Calculated properties

Cs2NaLi2Br5 (P1) (-3% [100] uniaxial strain) was studied in PET-OMAD-S+D3(BJ) (machine-learned potential), where its V/N equals 29 Å³/atom.